Q: What does rev-vdW-DF2//r²SCAN+rVV10 give for the ligand transfer F* + SiCl(CH3)3 → Cl* + SiF(CH3)3, which hands Cl to a top Ga atom (originally bonded to 5 F) on GaF3(01-12) surface at its five-coordinated site (2.01 nm² slab cell) (remark: not checked against measurements)?
A: The ΔE of the deepest bound state found vs. the separated reactants is -1.91 eV.